First-principles data

LAK on r²SCAN geometries predicts that an O atom (bonded to 1 In, 1 Ga and 2 Zn; 2.82 Å from the defect) at an O vacancy (charge 0; the missing O was bonded to 2 Ga and 1 Zn; nearest metals Ga at 1.4 Å, Zn at 1.4 Å, Ga at 2.1 Å, Zn at 3.5 Å and Zn at 3.6 Å) in InGaZnO<sub>4</sub> quenched into the amorphous state at 3 K ps⁻¹ (remark: such values missed their lab check; a learned potential made the glass; the sign means little, as η is near 1) has a quadrupole coupling C_Q of ¹⁷O of 1.74 MHz.
r2SCAN meta-GGA gives an O atom (bonded to 1 In and 2 Ga; 2.93 Å from the defect) at interstitial H (charge -1; as H on metal; nearest metals Ga at 1.6 Å, In at 2.7 Å, Zn at 2.8 Å, In at 3.1 Å and Ga at 3.5 Å) in non-crystalline In–Ga–Zn oxide with [In]:[Ga]:[Zn] = 2:2:1 (remark: such values missed their lab check; a learned potential made the glass; usually not the lowest form at this charge; includes a lasting rearrangement of the glass) a quadrupole coupling C_Q of ¹⁷O of 4.03 MHz and a field-gradient asymmetry η of 0.20.